Within PET-OMat-S (machine-learned potential), KCdSb (P63/mmc) is found to have a wavenumber of the lowest-lying optical phonon at the Brillouin zone centre (negative if imaginary) of 25.83 cm⁻¹.